Simulation summary

[r²SCAN] alpha-alumina, F_O-F_O, net charge -2 e (remark: the vacancy's electrons may be shared out unevenly): q_Bader(O) for one atom 4.1 Å from the defect center = -1.65 e, q_Bader(O) for one atom 4.8 Å from the defect center = -1.67 e
[r2SCAN on r2SCAN+rVV10 geometries] α-cristobalite SiO2 (101) with silanol number α_OH = 4.9 nm⁻² (single silanols), O atom (in C2H7O2Si; bonded to O and Si) of the adsorbed product of the step O-SiMe2(NMe2)* + H2O2 → O-SiMe2(OOH)* + HNMe2 (earlier: SiMe2(NMe2)2 binds at O-H and loses NMe2 as HNMe2), 0.61 nm⁻² coverage (remark: the product may have lower forms): ground-state QTAIM charge of O = -0.81 e
[r²SCAN] m-hafnium oxide, point defect Ag_i, net charge +3 e: q_Bader(O) for one atom 3.4 Å from the defect center = -1.35 e, average partial charge from Bader analysis of 2 oxygen atoms 4.2 Å away from the defect center = -1.33 e
[r2SCAN on r2SCAN+rVV10 geometries] a-InGaZnO4 functionalized with OH at 6.9 groups/nm², surface O atom (bonded to Ga and In, and to Al of the adsorbate; 0.4 Å below the adsorbate-free surface's top heavy atom; one of 2 alike) beside the adsorbed product of the step O-H* + O-AlMe2* → (O)2AlMe* + CH4 (earlier: AlMe3 monomer binds at O-H and loses Me as CH4), 0.86 nm⁻² coverage (remark: one small patch, and a learned potential made the glass; the surface is metastable, as it has a lower form; the product may have lower forms): ground-state QTAIM charge of O = -1.36 e, QTAIM charge of O in the presence of the core hole, including the hole's charge = -0.82 e
[r²SCAN] beta-silicon nitride in P6_3/m, No. 176, O_i-O_i, charge -2, on the N site with 3 Si at 1.73 to 1.74 Å, atom: O with 2 Si at 1.61 to 1.76 Å, part of the defect: O Bader charge q (ground state) = -1.62 e
[r2SCAN on r2SCAN+rVV10 geometries] (0001) face of wurtzite-structure ZnO after hydroxylation, carrying 5.6 OH bridges per nm², surface O atom (bonded to H and 2 Zn; accepting an H bond from O; 0.2 Å above the adsorbate-free surface's top heavy atom; one of 2 alike) beside reacted InMe3 (split into C2H6In (on O) and CH3 (on Zn)), 0.92 nm⁻² coverage (remark: the slab has an unscreened polarization field; other products may be lower): ground-state QTAIM charge of O = -1.29 e, QTAIM charge of O in the presence of the core hole, including the hole's charge = -0.81 e